Relaxed structures from a DFT study of interstitial Si in Al7BN8 (Cm)

They can include metastable forms and reference structures, such as a clean host or a free molecule. Learned potentials proposed many of the starting structures, and made any amorphous part.

A periodic cell (Al42B6N48Si, charge -1, atomic moments summing to 0.5 μB), relaxed in r2SCAN with forces of up to 0.33 eV/Å left:
97
Lattice="9.7657 0 0.0055 4.8829 -9.1373 0.0027 -0.0177 0 -10.5579" pbc="T T T"
N 3.117 -0.013 -10.554
Al 9.682 -6.157 -10.485
N 12.896 -6.109 -10.521
Al 4.878 -3.101 -10.523
N 7.988 -3.139 -10.478
Al 9.858 -3.102 -10.505
Al 5.004 -0.019 -10.508
Al 9.746 -0.049 -10.544
Al 7.318 -7.562 -9.84
N 5.453 -7.664 -9.655
Al 2.484 -1.527 -9.667
N 10.462 -7.642 -9.643
Al 12.305 -7.624 -9.645
N 5.504 -4.594 -9.609
N 10.348 -4.634 -9.608
Al 12.222 -4.644 -9.618
N 5.47 -1.582 -9.622
Al 7.352 -1.62 -9.627
N 10.366 -1.54 -9.613
Al 7.415 -4.735 -9.535
N 8.09 -6.449 -8.555
Al 9.756 -1.633 -7.852
B 8.063 -7.738 -7.79
Al 10.043 -7.666 -7.819
Al 4.973 -7.619 -7.849
N 12.81 -7.506 -7.771
N 3.038 -4.742 -7.785
Al 4.939 -4.582 -7.846
Al 9.738 -4.646 -7.842
N 3.042 -1.56 -7.82
N 7.885 -1.622 -7.792
Al 4.977 -1.534 -7.836
N 7.866 -4.195 -7.67
N 5.517 -6.092 -6.971
N 10.651 -6.094 -6.971
B 12.234 -6.097 -6.973
Al 7.336 -5.851 -6.967
Al 2.465 -3.154 -6.962
N 10.399 -3.111 -6.974
N 5.657 -3.043 -6.975
B 7.316 -2.966 -6.967
N 0.621 -0.104 -6.964
Si 2.415 -0.059 -7.001
N 5.636 -0.086 -6.924
Al 7.447 -0.019 -6.93
N 12.755 -6.116 -5.351
Al 4.87 -6.115 -5.256
N 7.998 -6.07 -5.257
Al 9.878 -6.116 -5.256
Al 9.738 -3.074 -5.253
N 7.844 -3.003 -5.336
N 2.99 -0.085 -5.272
N 3.103 -3.085 -5.233
Al 4.981 -3.058 -5.234
Al 0.061 -0.05 -5.183
Al 4.907 -0.027 -5.245
N 7.986 -0.017 -5.172
N 5.492 -7.625 -4.36
Al 7.371 -7.59 -4.386
N 5.481 -4.607 -4.351
Al 7.361 -4.574 -4.363
Al 12.239 -7.653 -4.325
N 10.365 -7.65 -4.335
Al 2.474 -4.577 -4.341
N 10.367 -4.573 -4.334
Al 2.476 -1.628 -4.292
N 10.368 -1.589 -4.308
N 5.469 -1.529 -4.302
Al 7.344 -1.506 -4.297
Al 4.941 -7.653 -2.577
Al 9.822 -7.626 -2.556
N 7.91 -7.538 -2.582
N 7.908 -4.688 -2.571
Al 4.929 -4.58 -2.578
Al 9.821 -4.62 -2.555
N 12.792 -7.772 -2.489
N 3.017 -4.475 -2.503
N 3.028 -1.708 -2.478
Al 4.944 -1.572 -2.53
Al 9.82 -1.557 -2.535
N 7.907 -1.434 -2.464
N 5.667 -6.112 -1.781
B 7.335 -6.086 -1.814
N 10.409 -6.124 -1.677
Al 12.245 -6.125 -1.669
B 2.45 -3.09 -1.685
N 5.535 -3.089 -1.688
Al 7.377 -3.107 -1.652
N 10.577 -3.085 -1.702
N 0.657 -0.029 -1.712
Al 2.499 -0.028 -1.729
N 5.697 -0.031 -1.716
B 7.333 -0.047 -1.685
N 7.829 -6.099 -0.385
N 2.986 -3.093 -0.104
N 7.88 -0.064 -0.108
Al 5.014 -6.098 0.002

A periodic cell (Al105B15N120Si, charge -1, atomic moments summing to 0.5 μB), relaxed in r2SCAN with forces of up to 0.13 eV/Å left:
241
Lattice="9.7746 -9.1373 5.2844 -9.7746 -9.1373 -5.2844 4.8652 -9.1373 -10.5552" pbc="T T T"
N -1.25 -15.527 -13.555
B -1.944 -16.838 -13.278
Al -4.73 -16.716 -13.199
Al 0.062 -22.852 -13.146
N -1.818 -19.811 -13.117
Al -0.071 -13.818 -13.142
N 0.815 -21.318 -12.296
N 0.649 -18.247 -12.28
N -4.226 -15.178 -12.294
Si -2.401 -18.294 -12.25
N 0.974 -15.191 -12.229
Al -2.394 -14.927 -12.238
N 2.976 -21.313 -10.689
N 3.092 -24.338 -10.561
Al -4.891 -15.219 -10.582
N 3.037 -15.214 -10.643
Al -0.034 -12.178 -10.578
N 3.129 -12.177 -10.552
N -1.929 -12.127 -10.626
Al 0.115 -21.316 -10.539
N -1.879 -18.328 -10.498
Al 0.029 -18.263 -10.537
N 3.131 -18.266 -10.54
N -1.74 -15.184 -10.527
Al 0.149 -15.21 -10.543
N 5.371 -25.907 -9.755
Al 2.477 -22.861 -9.655
N 5.49 -22.827 -9.651
Al 2.495 -19.761 -9.655
Al 2.507 -16.766 -9.65
N -4.274 -16.723 -9.656
N -4.277 -13.72 -9.652
Al 2.497 -13.662 -9.65
N 0.596 -10.68 -9.654
Al 2.463 -10.695 -9.67
N 0.616 -19.777 -9.639
N 5.48 -19.816 -9.642
N 0.621 -16.759 -9.633
Al -2.39 -16.683 -9.636
N 5.504 -16.724 -9.636
Al -2.391 -13.692 -9.627
N 0.616 -13.662 -9.635
N 5.508 -13.711 -9.636
N 5.489 -10.622 -9.649
Al 4.949 -22.806 -7.876
Al 0.071 -19.814 -7.859
Al 9.812 -19.831 -7.855
Al 4.924 -19.74 -7.864
Al 0.068 -16.729 -7.862
Al 4.947 -16.742 -7.863
Al 9.83 -16.744 -7.859
Al -4.81 -13.688 -7.874
Al 0.068 -13.703 -7.867
Al 4.949 -13.69 -7.865
N -6.732 -10.813 -7.856
Al -4.817 -10.66 -7.871
Al 4.9 -10.708 -7.884
Al 0.075 -10.636 -7.875
N 3.033 -22.955 -7.819
N 7.897 -19.813 -7.802
N 3.013 -19.654 -7.81
N 3.03 -16.865 -7.808
N -1.852 -16.611 -7.794
N 7.916 -16.597 -7.801
N -1.85 -13.819 -7.789
N 7.922 -13.85 -7.805
N 3.034 -13.567 -7.808
N 3.01 -10.789 -7.821
N -1.841 -10.516 -7.801
N 3.073 -7.47 -7.814
N 7.808 -22.405 -7.744
N 10.387 -21.367 -7.015
N 0.655 -21.325 -6.998
Al 2.499 -21.317 -6.994
N 5.642 -21.242 -7.013
B 7.291 -21.186 -7.038
N 0.804 -18.269 -7.026
B 2.441 -18.27 -7.012
N 10.573 -18.281 -7.025
N 5.526 -18.239 -6.991
Al 7.368 -18.218 -6.973
N -4.065 -15.222 -7.027
B -2.432 -15.22 -6.998
N 0.652 -15.216 -7.004
Al 2.492 -15.216 -7.002
N 5.702 -15.214 -7.019
B 7.342 -15.227 -7.012
N 10.415 -15.227 -7.002
Al 7.375 -12.253 -6.971
B -7.31 -12.183 -7.028
N -4.225 -12.175 -7.012
Al -2.385 -12.163 -6.991
N 0.813 -12.171 -7.023
B 2.44 -12.169 -7.011
N 5.537 -12.184 -6.992
N 5.563 -9.191 -6.986
N -4.048 -9.136 -7.036
B -2.418 -9.135 -7.011
N 0.679 -9.127 -7.014
Al 2.522 -9.115 -7.001
N 2.966 -18.273 -5.423
N 12.716 -18.286 -5.418
N -1.917 -15.223 -5.401
N 7.865 -15.222 -5.401
N -6.78 -12.18 -5.429
N 2.974 -12.171 -5.416
N -6.616 -9.173 -5.394
N -1.859 -9.149 -5.426
N 2.989 -6.09 -5.41
N 3.135 -21.321 -5.272
Al 5.011 -21.294 -5.258
Al 0.112 -18.279 -5.27
Al 4.869 -18.256 -5.278
Al 9.894 -18.264 -5.261
Al -0.017 -15.222 -5.292
N 3.129 -15.218 -5.281
Al 5.006 -15.221 -5.261
Al 9.767 -15.228 -5.279
Al -4.884 -12.175 -5.297
N -1.754 -12.176 -5.266
Al 0.119 -12.173 -5.272
Al 4.872 -12.186 -5.273
Al -4.745 -9.131 -5.283
Al 0.025 -9.135 -5.298
Al 0.144 -6.082 -5.27
N 8.015 -18.243 -5.249
N 8.007 -12.19 -5.243
N 3.101 -9.136 -5.248
Al 4.955 -9.146 -5.217
Al -7.383 -7.657 -4.621
N 0.604 -19.828 -4.379
Al 2.486 -19.837 -4.398
N 5.49 -19.746 -4.356
Al 7.375 -19.731 -4.352
Al -2.398 -16.785 -4.374
N 5.495 -16.761 -4.358
Al 7.375 -16.764 -4.356
N 0.598 -16.725 -4.39
Al 2.481 -16.715 -4.407
N 10.396 -16.72 -4.361
Al 12.289 -16.71 -4.374
N -4.277 -13.674 -4.372
Al -2.396 -13.663 -4.379
N 0.603 -13.721 -4.386
Al 2.485 -13.727 -4.395
N 5.495 -13.68 -4.352
Al 7.376 -13.688 -4.351
N 10.371 -13.724 -4.359
N -4.257 -10.683 -4.381
Al -2.375 -10.677 -4.385
Al -7.263 -10.609 -4.421
N 0.611 -10.634 -4.364
Al 2.485 -10.632 -4.362
N -4.16 -7.627 -4.42
Al -2.321 -7.595 -4.403
N 0.621 -7.633 -4.368
Al 2.493 -7.634 -4.371
N 0.637 -4.542 -4.368
Al 2.509 -4.533 -4.38
N 5.483 -10.693 -4.338
Al 7.364 -10.745 -4.281
Al 0.062 -16.764 -2.61
Al 9.85 -16.754 -2.585
Al 4.948 -16.733 -2.578
N 3.027 -16.643 -2.593
N 3.029 -13.811 -2.576
Al 0.062 -13.682 -2.611
Al 4.947 -13.729 -2.566
Al 9.84 -13.699 -2.577
Al 0.075 -10.666 -2.586
Al 4.946 -10.661 -2.556
Al -4.758 -10.645 -2.603
Al 0.093 -7.6 -2.586
Al 4.965 -7.621 -2.585
Al -4.616 -7.5 -2.629
Al 0.099 -4.578 -2.592
N -1.854 -16.877 -2.537
N 7.933 -16.863 -2.518
N -1.852 -13.57 -2.54
N 7.92 -13.588 -2.51
N -1.843 -10.78 -2.534
N 7.925 -10.81 -2.476
N 3.034 -10.539 -2.518
N 3.051 -7.736 -2.531
N -1.806 -7.503 -2.535
N -1.792 -4.685 -2.522
N 3.052 -4.449 -2.534
N 0.653 -18.286 -1.761
Al 2.497 -18.301 -1.802
N 0.787 -15.218 -1.8
B 2.441 -15.211 -1.777
N 0.839 -3.043 -1.752
Al -2.388 -15.224 -1.727
N 5.523 -15.234 -1.685
Al 7.365 -15.229 -1.683
N 10.609 -15.227 -1.743
B 12.243 -15.229 -1.737
B -2.422 -12.181 -1.727
N 0.655 -12.181 -1.731
Al 2.497 -12.198 -1.703
N 5.702 -12.192 -1.722
B 7.336 -12.197 -1.687
Al -2.362 -9.128 -1.713
N 0.834 -9.136 -1.745
B 2.461 -9.144 -1.72
N 5.546 -9.136 -1.721
Al 7.386 -9.137 -1.7
N 0.684 -6.089 -1.719
Al 2.52 -6.091 -1.712
B -2.363 -6.046 -1.676
Al -2.411 -3.068 -1.721
N 2.925 -15.23 -0.297
N 7.861 -12.2 -0.103
N 2.986 -9.14 -0.133
Al 0.098 -15.195 -0.038
N 8.053 -15.215 0.021
Al 0.016 -12.185 -0.005
N 3.125 -12.208 0.024
Al 5.002 -12.207 0.04
Al 9.76 -12.195 0
Al 0.146 -9.13 0.014
Al 4.883 -9.145 -0.001
N 8.011 -9.142 0.027
Al 0.044 -6.081 0.007
N 3.147 -6.088 0.017
Al 5.021 -6.089 0.015
Al 0.141 -3.04 0.002
Al 4.818 -15.266 0.068
Al 7.363 -13.757 0.937
N 5.489 -13.745 0.932
Al 2.501 -10.7 0.912
N 5.49 -10.641 0.917
Al 7.368 -10.64 0.913
Al 2.514 -7.584 0.908
N 5.496 -7.64 0.914
Al 2.517 -4.589 0.901
Al 2.531 -13.738 0.953
Al 9.832 -10.663 2.68
N 7.917 -10.546 2.751
B 7.328 -9.151 3.552
Al 9.734 -9.156 5.229

A periodic cell (Al105B15N120Si, charge -1, atomic moments summing to 0.5 μB), relaxed in r2SCAN with forces of up to 0.15 eV/Å left:
241
Lattice="9.7746 -9.1373 5.2844 -9.7746 -9.1373 -5.2844 4.8652 -9.1373 -10.5552" pbc="T T T"
N -1.707 -15.551 -13.852
Al -4.793 -16.718 -13.157
Al 0.073 -22.868 -13.142
N -1.818 -19.819 -13.115
B -1.689 -16.834 -13.081
Al -0.005 -13.722 -13.144
N 0.832 -21.348 -12.294
Si -2.462 -18.304 -12.293
N -4.254 -15.194 -12.269
N 0.899 -15.192 -12.279
Al -2.43 -14.943 -12.254
N 0.771 -18.362 -12.238
N 2.995 -21.33 -10.685
N 3.007 -15.223 -10.67
Al 0.028 -18.285 -10.563
Al -4.9 -15.222 -10.559
Al 0.116 -15.231 -10.569
Al -0.024 -12.176 -10.569
N -1.92 -12.12 -10.612
N 3.123 -24.363 -10.549
Al 0.128 -21.328 -10.54
N -1.894 -18.331 -10.549
N 3.171 -18.281 -10.519
N -1.766 -15.182 -10.534
N 3.135 -12.182 -10.546
N 5.468 -25.908 -9.673
Al 2.495 -22.876 -9.651
Al 2.504 -19.775 -9.654
N 0.612 -16.774 -9.654
Al 2.5 -16.783 -9.664
N -4.282 -16.736 -9.651
Al -2.396 -16.694 -9.654
N 0.606 -13.681 -9.651
Al 2.486 -13.672 -9.661
Al 2.473 -10.695 -9.669
N 5.509 -22.844 -9.629
N 0.621 -19.789 -9.633
N 5.502 -19.834 -9.629
N 5.51 -16.726 -9.637
N -4.281 -13.721 -9.639
Al -2.396 -13.695 -9.625
N 5.504 -13.726 -9.641
N 0.605 -10.679 -9.648
N 5.493 -10.633 -9.636
Al 4.948 -22.818 -7.863
Al 0.074 -19.821 -7.862
Al 4.942 -19.762 -7.857
Al 4.948 -16.756 -7.866
Al 0.067 -16.742 -7.877
Al 9.841 -16.747 -7.856
Al -4.812 -13.69 -7.863
Al 0.065 -13.718 -7.877
Al 4.947 -13.709 -7.869
Al -4.814 -10.66 -7.857
Al 4.88 -10.731 -7.88
Al 0.074 -10.643 -7.871
N 3.031 -22.961 -7.805
N 7.921 -19.824 -7.783
Al 9.833 -19.809 -7.849
N 3.026 -19.668 -7.807
N 3.031 -16.877 -7.819
N -1.852 -16.62 -7.806
N 7.926 -16.607 -7.798
N 7.929 -13.863 -7.806
N -1.851 -13.825 -7.79
N 3.031 -13.581 -7.82
N -6.729 -10.796 -7.821
N 2.997 -10.803 -7.821
N -1.842 -10.52 -7.794
N 3.049 -7.481 -7.804
N 7.888 -22.425 -7.683
N 0.659 -21.327 -6.991
Al 2.502 -21.318 -6.984
N 5.667 -21.264 -6.998
N 10.426 -21.327 -6.997
B 7.343 -21.204 -6.988
N 0.81 -18.277 -7.032
B 2.448 -18.283 -7.017
N 5.533 -18.251 -6.991
N 10.594 -18.273 -7.012
Al 7.374 -18.227 -6.97
N -4.064 -15.229 -7.025
B -2.432 -15.227 -7.003
N 0.651 -15.23 -7.015
Al 2.491 -15.231 -7.014
N 5.708 -15.229 -7.023
B 7.348 -15.237 -7.012
N 10.432 -15.238 -6.995
Al 7.377 -12.265 -6.974
B -7.308 -12.181 -7.013
N -4.223 -12.178 -7.003
Al -2.383 -12.17 -6.987
N 0.809 -12.185 -7.03
B 2.435 -12.18 -7.019
N 5.537 -12.203 -6.998
N 5.508 -9.211 -6.982
N -4.052 -9.134 -7.019
B -2.419 -9.138 -6.999
N 0.673 -9.136 -7.005
Al 2.514 -9.134 -6.989
N 2.974 -18.282 -5.431
N 12.747 -18.278 -5.401
N -1.913 -15.232 -5.406
N 7.874 -15.229 -5.401
N -6.777 -12.177 -5.419
N 2.975 -12.178 -5.432
N -1.863 -9.15 -5.415
N 2.978 -6.094 -5.395
N 3.135 -21.32 -5.257
Al 5.013 -21.298 -5.25
Al 0.12 -18.284 -5.276
Al 4.875 -18.262 -5.279
Al 9.894 -18.268 -5.257
Al -0.013 -15.233 -5.301
N 3.133 -15.229 -5.296
Al 5.011 -15.23 -5.267
Al 9.773 -15.234 -5.277
Al -4.879 -12.178 -5.287
N -1.752 -12.185 -5.265
Al 0.119 -12.185 -5.276
Al 4.873 -12.199 -5.28
N -6.621 -9.117 -5.307
Al -4.736 -9.12 -5.254
Al 0.023 -9.144 -5.287
Al 0.148 -6.085 -5.261
N 8.019 -18.247 -5.246
N 8.017 -12.201 -5.249
Al 4.94 -9.159 -5.206
N 3.089 -9.145 -5.235
Al -7.308 -7.528 -4.594
N 0.615 -19.824 -4.369
Al 2.496 -19.83 -4.38
Al -2.39 -16.792 -4.377
N 5.507 -16.768 -4.364
Al 7.382 -16.767 -4.354
N 0.605 -16.733 -4.395
Al 2.488 -16.728 -4.421
N 10.393 -16.726 -4.353
Al 12.276 -16.716 -4.366
N -4.27 -13.682 -4.37
Al -2.388 -13.674 -4.377
N 0.605 -13.732 -4.395
Al 2.486 -13.732 -4.421
N 5.506 -13.689 -4.363
Al 7.384 -13.693 -4.355
N 10.386 -13.736 -4.355
N -4.25 -10.686 -4.372
Al -2.365 -10.687 -4.375
Al -7.26 -10.611 -4.406
N 0.618 -10.649 -4.366
Al 2.487 -10.648 -4.356
N -4.165 -7.605 -4.394
Al -2.325 -7.59 -4.396
N 0.614 -7.639 -4.36
Al 2.486 -7.642 -4.358
N 0.635 -4.541 -4.36
Al 2.507 -4.534 -4.367
N 5.489 -19.749 -4.345
Al 7.374 -19.727 -4.342
N 5.482 -10.707 -4.34
Al 7.367 -10.747 -4.303
Al 0.074 -16.768 -2.613
Al 9.852 -16.76 -2.575
N 3.043 -16.662 -2.622
Al 4.958 -16.736 -2.585
N 3.041 -13.804 -2.623
Al 0.073 -13.697 -2.613
Al 4.955 -13.733 -2.581
Al 9.849 -13.699 -2.575
Al -4.743 -10.673 -2.587
Al 0.104 -10.695 -2.583
Al 4.95 -10.669 -2.557
Al -4.565 -7.641 -2.565
Al 0.09 -7.607 -2.578
Al 4.966 -7.63 -2.579
Al 0.095 -4.58 -2.586
N -1.841 -16.886 -2.539
N 7.938 -16.871 -2.514
N -1.839 -13.59 -2.539
N 7.932 -13.588 -2.514
N -1.799 -10.817 -2.539
N 7.928 -10.808 -2.491
N 3.037 -10.555 -2.507
N 3.051 -7.745 -2.522
N -1.817 -7.505 -2.526
N -1.805 -4.686 -2.527
N 3.051 -4.448 -2.522
Al 2.513 -18.273 -1.755
N 0.793 -15.23 -1.806
B 2.466 -15.202 -1.835
N 0.669 -18.274 -1.734
Al -2.367 -15.237 -1.718
N 5.546 -15.235 -1.704
Al 7.381 -15.231 -1.689
N 10.607 -15.23 -1.734
B 12.233 -15.229 -1.723
B -2.401 -12.205 -1.727
N 0.675 -12.206 -1.722
Al 2.515 -12.229 -1.684
N 5.71 -12.198 -1.725
B 7.342 -12.197 -1.696
Al -2.29 -9.18 -1.697
B 2.465 -9.159 -1.714
N 0.837 -9.148 -1.743
N 5.548 -9.145 -1.718
Al 7.388 -9.142 -1.706
B -2.393 -6.054 -1.705
N 0.681 -6.093 -1.719
Al 2.518 -6.097 -1.706
Al -2.381 -3.051 -1.718
N 0.839 -3.044 -1.745
N 2.967 -15.206 -0.416
N 7.872 -12.197 -0.108
N 2.988 -9.157 -0.122
Al 0.003 -18.277 -0.017
Al 4.837 -15.259 0.042
Al 0.137 -15.212 -0.019
N 8.058 -15.218 0.02
Al 0.044 -12.206 0.007
Al 5.001 -12.208 0.035
Al 9.77 -12.191 0.007
Al 4.886 -9.152 0.001
Al 0.175 -9.147 0.029
N 8.019 -9.146 0.02
Al 0.028 -6.093 0
N 3.151 -6.095 0.02
Al 5.025 -6.096 0.018
Al 0.146 -3.046 0.01
N 3.132 -12.252 0.052
Al 7.374 -13.754 0.925
N 5.501 -13.741 0.927
Al 2.518 -10.736 0.929
N 5.502 -10.645 0.92
Al 7.38 -10.641 0.912
Al 2.52 -7.593 0.911
N 5.502 -7.646 0.916
Al 2.517 -4.598 0.904
Al 2.56 -13.845 1.003
Al 9.853 -10.651 2.694
N 7.94 -10.536 2.753
B 7.353 -9.141 3.554

A periodic cell (Al42B6N48Si, charge +1, atomic moments summing to 0.5 μB), relaxed in r2SCAN with forces of up to 0.61 eV/Å left:
97
Lattice="9.7657 0 0.0055 4.8829 -9.1373 0.0027 -0.0177 0 -10.5579" pbc="T T T"
Al 4.992 -6.079 -10.551
N 12.901 -6.092 -10.532
Al 4.854 -3.07 -10.546
N 8.008 -3.05 -10.529
Al 9.881 -3.071 -10.512
N 3.134 -0.009 -10.541
Al 5.017 -0.012 -10.543
Al 9.751 -0.033 -10.547
Al 7.332 -7.568 -9.86
N 10.467 -7.612 -9.701
Al 12.317 -7.615 -9.693
Al 7.343 -1.567 -9.657
N 5.463 -7.641 -9.643
Al 2.468 -4.635 -9.626
N 5.495 -4.559 -9.623
N 10.346 -4.625 -9.603
Al 7.375 -4.542 -9.648
N 5.465 -1.562 -9.634
Al 2.475 -1.518 -9.65
N 10.361 -1.515 -9.595
N 8.326 -6.832 -8.259
Al 4.908 -7.635 -7.857
Al 10.143 -7.494 -7.912
Al 4.953 -4.599 -7.856
Al 9.717 -1.618 -7.853
Al 4.971 -1.55 -7.856
B 7.78 -8 -7.832
N 12.759 -7.526 -7.797
N 3.057 -4.766 -7.779
Al 9.785 -4.582 -7.838
N 7.879 -4.269 -7.774
N 3.043 -1.619 -7.789
N 7.831 -1.626 -7.794
N 10.335 -9.102 -7
N 5.567 -6.136 -6.998
N 5.672 -3.056 -6.99
N 10.398 -3.075 -6.97
B 7.303 -3.005 -7
Al 7.346 -0.011 -6.956
B 12.248 -6.062 -6.941
N 10.666 -6.029 -6.947
Al 7.378 -5.837 -6.945
Al 2.467 -3.203 -6.942
N 0.616 -0.104 -6.941
Si 2.364 -0.29 -6.825
N 12.771 -6.122 -5.368
N 7.846 -3.048 -5.38
Al 4.889 -6.129 -5.262
N 8.01 -6.114 -5.258
Al 9.893 -6.106 -5.23
N 3.104 -3.096 -5.223
Al 4.985 -3.075 -5.238
Al 9.739 -3.075 -5.247
N 2.981 -0.125 -5.18
Al 4.895 -0.025 -5.224
N 7.933 -0.025 -5.218
Al 9.779 -0.048 -5.158
N 5.495 -4.624 -4.358
Al 7.372 -4.6 -4.35
Al 12.239 -7.657 -4.33
N 5.485 -7.633 -4.348
Al 7.361 -7.601 -4.326
N 10.364 -7.65 -4.339
Al 2.488 -4.588 -4.329
N 10.375 -4.566 -4.333
N 10.35 -1.588 -4.309
N 5.477 -1.537 -4.336
Al 7.346 -1.529 -4.329
Al 2.46 -1.674 -4.233
Al 4.95 -7.644 -2.56
Al 9.83 -7.617 -2.56
Al 4.947 -4.578 -2.577
Al 9.833 -4.596 -2.56
Al 4.954 -1.566 -2.553
N 12.801 -7.763 -2.502
N 7.916 -7.508 -2.521
N 7.916 -4.692 -2.544
N 3.035 -4.469 -2.501
N 3.037 -1.713 -2.452
Al 9.815 -1.543 -2.533
N 7.909 -1.415 -2.502
N 5.699 -6.103 -1.751
B 7.341 -6.064 -1.755
N 10.425 -6.106 -1.708
Al 12.262 -6.112 -1.687
B 2.454 -3.08 -1.679
N 5.54 -3.077 -1.699
Al 7.378 -3.067 -1.692
N 10.585 -3.07 -1.703
N 0.668 -0.023 -1.705
Al 2.507 -0.034 -1.715
N 5.705 -0.023 -1.74
B 7.338 -0.03 -1.719
N 7.854 -6.045 -0.25
N 2.971 -3.081 -0.092
N 7.886 -0.039 -0.131
Al 9.757 -6.114 0.006
